Simulation summary

## F⁻-mediated splitting of Ge(OH)3-OGe(OH)3 (GeO2 model cluster) at its Ge–O bond under aqueous conditions, 1 extra explicit H2O, 1 M etchant, associative mechanism
ωB97M-V/SMD//B3LYP-D4 results
remark: this method missed its lab check; with so few waters the barrier may be far off
gas-phase electronic part of the Gibbs energy barrier at 25 °C: 65.5 kJ/mol
continuum solvation part of the Gibbs energy barrier at 25 °C: -0.7 kJ/mol
zero-point part of the Gibbs energy barrier at 25 °C: -4.7 kJ/mol
thermal enthalpy part of the Gibbs energy barrier at 25 °C: -1.0 kJ/mol
entropic (-TΔS) part of the Gibbs energy barrier at 25 °C: 1.9 kJ/mol

## Si-C scission of Si(OH)3-C2H5 by HF2⁻ in water, modelling a low-k film before or after plasma exposure, 3 extra explicit H2O, [etchant] = 1 M, associative pathway
ωB97M-V/SMD//B3LYP-D4 results
remark: this method missed its lab check
gas-phase electronic part of the Gibbs energy barrier at 25 °C: 45.9 kJ/mol
continuum solvation part of the Gibbs energy barrier at 25 °C: 47.6 kJ/mol
zero-point part of the Gibbs energy barrier at 25 °C: 7.5 kJ/mol
thermal enthalpy part of the Gibbs energy barrier at 25 °C: -1.1 kJ/mol
entropic (-TΔS) part of the Gibbs energy barrier at 25 °C: 56.1 kJ/mol

## HF-mediated Si–N bond cleavage in the Si(OH)3-NH2 cluster model of SiN_x in water, 4 extra explicit H2O, [etchant] = 1 M, associative pathway
ωB97M-V/SMD//B3LYP-D4 results
remark: this method missed its lab check; ωB97M-V's Si-N barriers are far below those from measured etch rates
gas-phase electronic part of the Gibbs energy barrier at 25 °C: 52.6 kJ/mol
continuum solvation part of the Gibbs energy barrier at 25 °C: -21.8 kJ/mol
zero-point part of the Gibbs energy barrier at 25 °C: -12.2 kJ/mol
thermal enthalpy part of the Gibbs energy barrier at 25 °C: 2.6 kJ/mol
entropic (-TΔS) part of the Gibbs energy barrier at 25 °C: -5.5 kJ/mol

## aqueous In(OH)F(H2O)-OIn(OH)2(H2O) + H2O2 reaction (In–O cleaved, etchant O–O bond preserved, In2O3 cluster model), explicit solvation by 3 further H2O, 1 mol dm⁻³ etchant, mechanism in which the metal first coordinates the new ligand
ωB97M-V/SMD//B3LYP-D4 results
remark: this method missed its lab check; the metal has fewer neighbors than in many solids, so may react far more easily than its film; the metal may hold too few waters; ωB97M-V's barriers on metals are below measured ones; forms with a further bridge, which can be much lower, were left out
gas-phase electronic part of the Gibbs energy barrier at 25 °C: 21.2 kJ/mol
continuum solvation part of the Gibbs energy barrier at 25 °C: 25.5 kJ/mol
zero-point part of the Gibbs energy barrier at 25 °C: -2.8 kJ/mol
thermal enthalpy part of the Gibbs energy barrier at 25 °C: -4.1 kJ/mol
entropic (-TΔS) part of the Gibbs energy barrier at 25 °C: 8.6 kJ/mol

## aqueous Al(OH)F(H2O)-OAl(OH)2(H2O) + H2O2 reaction (Al–O cleaved, etchant O–O bond preserved, Al2O3 cluster model), explicit solvation by 3 further H2O, 1 mol dm⁻³ etchant, mechanism in which the metal first coordinates the new ligand
ωB97M-V/SMD//B3LYP-D4 results
remark: this method missed its lab check; the metal has fewer neighbors than in many solids, so may react far more easily than its film; the metal may hold too few waters; ωB97M-V's barriers on metals are below measured ones; forms with a further bridge, which can be much lower, were left out
gas-phase electronic part of the Gibbs energy barrier at 25 °C: 69.1 kJ/mol
continuum solvation part of the Gibbs energy barrier at 25 °C: -17.4 kJ/mol
zero-point part of the Gibbs energy barrier at 25 °C: -4.1 kJ/mol
thermal enthalpy part of the Gibbs energy barrier at 25 °C: -3.3 kJ/mol
entropic (-TΔS) part of the Gibbs energy barrier at 25 °C: 6.4 kJ/mol

## wet-etch step in which aqueous F⁻ breaks the Zr-N bond of ZrF3-NHZr(OH)3 (a surface cluster model of surface-oxidized zirconium nitride), explicit solvation by 3 further H2O, 1 mol dm⁻³ etchant, mechanism in which the metal first coordinates the new ligand
ωB97M-V/SMD//B3LYP-D4 results
remark: this method missed its lab check; the metal has fewer neighbors than in many solids, so may react far more easily than its film; the metal may hold too few waters; ωB97M-V's barriers on metals are below measured ones; forms with a further bridge, which can be much lower, were left out
gas-phase electronic part of the Gibbs energy barrier at 25 °C: 111.3 kJ/mol
continuum solvation part of the Gibbs energy barrier at 25 °C: -38.0 kJ/mol
zero-point part of the Gibbs energy barrier at 25 °C: 0.9 kJ/mol
thermal enthalpy part of the Gibbs energy barrier at 25 °C: -2.2 kJ/mol
entropic (-TΔS) part of the Gibbs energy barrier at 25 °C: 4.6 kJ/mol

## the aqueous cleavage of the Si-N bond of SiF2-NH in the ring SiF2NH(SiH2NH)3 (a cluster model of silicon nitride) by acid hydrolysis with H3O⁺, 3 further explicit waters, etchant at 1 mol/L, associative path
ωB97M-V/SMD//B3LYP-D4 results
remark: this method missed its lab check; ωB97M-V's Si-N barriers are far below those from measured etch rates
gas-phase electronic part of the Gibbs energy barrier at 25 °C: -56.6 kJ/mol
continuum solvation part of the Gibbs energy barrier at 25 °C: 46.9 kJ/mol
zero-point part of the Gibbs energy barrier at 25 °C: 9.0 kJ/mol
thermal enthalpy part of the Gibbs energy barrier at 25 °C: 0.5 kJ/mol
entropic (-TΔS) part of the Gibbs energy barrier at 25 °C: 53.2 kJ/mol

## OH⁻-induced splitting of the B–O bond in the borosilicate glass model B(OH)2-OSi(OH)3 under aqueous conditions, 6 extra explicit H2O, [etchant] = 1 M, associative pathway
ωB97M-V/SMD//B3LYP-D4 results
remark: this method missed its lab check
gas-phase electronic part of the Gibbs energy barrier at 25 °C: 33.2 kJ/mol
continuum solvation part of the Gibbs energy barrier at 25 °C: 8.1 kJ/mol
zero-point part of the Gibbs energy barrier at 25 °C: -1.3 kJ/mol
thermal enthalpy part of the Gibbs energy barrier at 25 °C: -1.2 kJ/mol
entropic (-TΔS) part of the Gibbs energy barrier at 25 °C: 2.4 kJ/mol